Simulation summary

At the PBEsol+D3(BJ) level, rhombohedral Hg5S3Te2 [R3m] (remark: doubtful: it includes the strain energy of another functional's geometry) shows an E_f of -0.07 eV atom⁻¹.
According to DFT (PBE), hexagonal lithium cobalt phosphide (LiCo6P4) [P-6m2] has an E_f of -0.63 eV atom⁻¹.
At the PBE+D3(BJ) level, hexagonal WSTe [P63mc] shows an E_f of -0.46 eV atom⁻¹.
At the SevenNet-0 (machine-learned potential) level, orthorhombic Ga2Lu2P2SbAs [Pmm2] shows an E_f of -0.51 eV atom⁻¹.
According to DFT (PBEsol), tetragonal gallium aluminum phosphide (GaAlP2) [P-4m2] has an E_f of -0.49 eV atom⁻¹.
According to vdW-DF-cx, hexagonal tungsten mononitride [P63/mmc] (remark: doubtful: it includes the strain energy of another functional's geometry) has an E_f of -0.60 eV atom⁻¹. In experiments on WN (phase not stated), the formation enthalpy is -24 kJ/mol.
At the vdW-DF-C09 level, monoclinic Sr4SbNbS8 [C2/m] (remark: doubtful: it includes the strain energy of another functional's geometry) shows an E_f of -1.71 eV atom⁻¹.
At the PBE+U level, orthorhombic Eu6FeNiTl intermetallic [Immm] shows an E_f of -0.04 eV atom⁻¹.
According to PET-OMat-S+D3(BJ) (machine-learned potential), orthorhombic yttrium scandium indium nitride (Y2ScInN4) [Cccm] has an E_f of -1.42 eV atom⁻¹.
At the DFT (PBE) level, ZrTi2VSi4 [Pmmm] shows an E_f of -0.44 eV atom⁻¹.
According to PBE+D3, In4Se3S [P-6m2] (remark: doubtful: it includes the strain energy of another functional's geometry) has an E_f of -0.54 eV atom⁻¹.
At the PET-OMat-S (machine-learned potential) level, orthorhombic cobalt tetraphosphide [Immm] (remark: doubtful: it includes the strain energy of another functional's geometry) shows an E_f of 0.08 eV atom⁻¹.
At the DFT (PBE) level, tetragonal tungsten molybdenum oxide (WMoO6) [P4/mmm] shows an E_f of -2.01 eV atom⁻¹.
At the DFT (PBEsol) level, monoclinic BiAg2SbS4 [C2/m] shows an E_f of -0.23 eV atom⁻¹.
At the r2SCAN meta-GGA level, orthorhombic cadmium tin selenide (CdSn5Se6) [Cmm2] (remark: doubtful: it includes the strain energy of another functional's geometry) shows an E_f of -0.29 eV atom⁻¹.
According to PET-OMat-S (machine-learned potential), Hf3ZrN4 [Imm2] has an E_f of -1.77 eV atom⁻¹.
According to DFT (PBE), orthorhombic tantalum niobium nitride (TaNbN2) [Amm2] (remark: doubtful: it includes the strain energy of another functional's geometry) has an E_f of -1.16 eV atom⁻¹.
At the DFT-LDA level, Sr2HfSnO6 [P4/mmm] shows an E_f of -3.20 eV atom⁻¹.
According to rev-vdW-DF2, orthorhombic AlB3N4 [Pmm2] has an E_f of -0.94 eV atom⁻¹.
At the MACE-MPA-0 (machine-learned potential) level, NiAl9 [P-6m2] shows an E_f of -0.08 eV atom⁻¹.
At the DFT (PBEsol) level, PdCuPtSn [F-43m] (remark: doubtful: it includes the strain energy of another functional's geometry) shows an E_f of -0.37 eV atom⁻¹.
According to DFT (PBEsol), Ti2SiSn [P-6m2] has an E_f of -0.41 eV atom⁻¹.
At the DFT (PBE) level, Zr3TaSi8 [C222] shows an E_f of -0.54 eV atom⁻¹.
According to DFT-LDA, Cd2InGaO5 [P63/mmc] (remark: doubtful: it includes the strain energy of another functional's geometry) has an E_f of -1.54 eV atom⁻¹.